DFT results

With r2SCAN+rVV10, we obtain for the (111) surface of CsRb2TlAt4 [Pmm2] a surface formation energy of 0.2 J m-2. With r2SCAN, we obtain for the (001) surface plane of tetragonal GaIr₂OsMn₄ [No. 123] a surface formation energy of 2.0 J m-2. With r2SCAN+rVV10, we obtain for the (100) surface of Tl2Sb2TeSeS2 [P-1] a surface formation energy of 0.2 J m-2. Calculations on the (100) surface plane of cubic Cs₄SiTe₄ [No. 215] with r2SCAN+rVV10 yield a surface formation energy of 0.1 J m-2. Calculations on the (11-28) surface plane of hexagonal Na₆Cd₂O₈ [No. 187] with r2SCAN+rVV10 yield a surface formation energy of 0.9 J m-2. With r2SCAN, we obtain for the (100) surface of Mn2Co4SiAs [P4/mmm] a surface formation energy of 2.0 J m-2. With r2SCAN, we obtain for the (100) surface plane of orthorhombic CdCu₂SiTe₂Se₂ [No. 42] a surface formation energy of 0.5 J m-2. Calculations on the (013) surface plane of orthorhombic Zr₆N₇ [No. 63] with r2SCAN yield a surface formation energy of 1.8 J m-2. With r2SCAN, we obtain for the (201) surface plane of monoclinic V₂Hf₂C₃ [No. 12] a surface formation energy of 2.5 J m-2. With r2SCAN, we obtain for the (21-30) surface plane of trigonal FeKO₂ [No. 159] (remark: perhaps lowered by a distortion) a surface formation energy of 0.7 J m-2. With PBEsol, we obtain for the (001) surface plane of tetragonal AlZnRu₄CrMo [No. 123] a surface formation energy of 2.8 J m-2. With r2SCAN+rVV10, we obtain for the (301) surface plane of tetragonal MgTe [No. 136] (remark: perhaps lowered by a distortion) a surface formation energy of 0.4 J m-2.